First-principles data

[r2SCAN+rVV10+SOC] HgZn4S3Te2 (Cm), (010) surface, 6.1 Å film (remark: doubtful: it includes the strain energy of another functional's geometry): surface energy per unit area = 0.46 J/m^2
[EAM (force field)] intermetallic Zr2Co2Al(010) surface (Immm), 15.6 Å thick: surface energy per unit area = 1.55 J/m^2
[HSE] Cs2CaCd2S4 (cesium calcium cadmium sulfide) (C2/m), (010) slab, 6.3 Å thick (remark: doubtful: the cell's symmetry or starting geometry may have kept it from a lower structure): surface energy per unit area = 0.52 J/m^2
[vdW-DF2] intermetallic TaRu2Fe(110) surface (Fm-3m), 8.6 Å thick: surface energy per unit area = 2.04 J/m^2
[HSE] intermetallic Ba2ZnAl(11-20) surface (R3m), 6.7 Å thick (remark: doubtful: it includes the strain energy of another functional's geometry): surface energy per unit area = 0.49 J/m^2
[MACE-MPA-0 (machine-learned potential)] NaCdPS4(100) surface (I-4), 12.8 Å thick: surface energy per unit area = 0.19 J/m^2
[r²SCAN] La6CSb2(111) surface (Fm-3m), 5.8 Å thick: surface energy per unit area = 0.67 J/m^2
[HSE] Rb4KI5 (rubidium potassium iodide) (I4/mmm), (100) slab, 10.2 Å thick: surface energy per unit area = 0.16 J/m^2
[r²SCAN] HfTiN2 (hafnium titanium nitride) (P63/mmc), (11-20) slab, 4.6 Å thick: surface energy per unit area = 2.76 J/m^2
[HSE] AgZn2GaO4 (silver zinc gallium oxide) (I-42m), (100) slab, 4.8 Å thick: surface energy per unit area = 1.18 J/m^2
[GGA-PBEsol] Sc2Te3 (scandium telluride) (R-3), (11-20) slab, 14.1 Å thick: surface energy per unit area = 0.60 J/m^2
[GGA-PBEsol] intermetallic PdAuCuSn2(11-20) surface (P3m1), 6.6 Å thick: surface energy per unit area = 0.85 J/m^2
[r2SCAN+D4] BaMgO2 (barium magnesium oxide) (P4/nmm), (100) slab, 11.8 Å thick: surface energy per unit area = 1.07 J/m^2
[r2SCAN+SOC] intermetallic LaTi2Ga4(100) surface (I4/mmm), 10.3 Å thick (remark: doubtful: it includes the strain energy of another functional's geometry): surface energy per unit area = 1.43 J/m^2
[LDA] IrNiSi (P4/nmm), (100) surface, 12.2 Å film (remark: doubtful: it includes the strain energy of another functional's geometry): surface energy per unit area = 2.49 J/m^2
[SevenNet-0+D3(BJ) (machine-learned potential)] YSeO3F (P21/c), (001) surface, 10.6 Å film: surface energy per unit area = 0.64 J/m^2
[MACE-MPA-0 (machine-learned potential)] CoNi (C2/m), (001) surface, 7.5 Å film: surface energy per unit area = 2.36 J/m^2
[HSE] Mg2AuGaSe4 (magnesium gold gallium selenide) (I-42m), (100) slab, 11.9 Å thick: surface energy per unit area = 0.52 J/m^2
[HSE] CaNi2Cu4 (I4/mmm), (101) surface, 11.3 Å film (remark: doubtful: it includes the strain energy of another functional's geometry): surface energy per unit area = 1.43 J/m^2
[r2SCAN+D3(BJ)-ATM+SOC] intermetallic Hf2CuZn6(10-10) surface (P-3m1), 9.2 Å thick (remark: doubtful: it includes the strain energy of another functional's geometry): surface energy per unit area = 1.71 J/m^2
[vdW-DF-C09] TiMnO4 (I-4m2), (100) surface, 5.6 Å film (remark: doubtful: it includes the strain energy of another functional's geometry): surface energy per unit area = 1.15 J/m^2
[r²SCAN] Cs2RbMnO4 (Imm2), (100) surface, 15.7 Å film: surface energy per unit area = 0.35 J/m^2
[r²SCAN] La3Ni2Si3 (lanthanum nickel silicide) (Cmcm), (110) slab, 7.6 Å thick: surface energy per unit area = 1.29 J/m^2
[HSE] intermetallic V7Co(100) surface (I4/mmm), 6.2 Å thick (remark: doubtful: it includes the strain energy of another functional's geometry): surface energy per unit area = 2.98 J/m^2